We ran PBE0-D3(BJ)//ωB97X-D3(BJ) on the gas-phase dissociative ionization e⁻ + Te(NH2)2 → Te(NH2)⁺ + NH2 + 2 e⁻ (remark: not checked against measurements; a ground state's spin is unsure) and found that its thermochemical threshold energy at 0 K is 10.36 eV.